LaRhTl [P6̄2m] / DFT-r2SCAN / enthalpy of formation -0.65 eV per atom
Hf₆ZnAl [P4/mmm] / DFT-r2SCAN / bare conduction-electron plasma energy E_p 3.26 eV / first (lowest) plasmon energy 17.13 eV / localised surface plasmon Q factor (−ε_1/ε_2) for 633 nm light 0.11 / α_s (opaque sample) 38 % / visible light transmittance of a 10 nm film 19 % / width of the hyperbolic frequency range 0.00 eV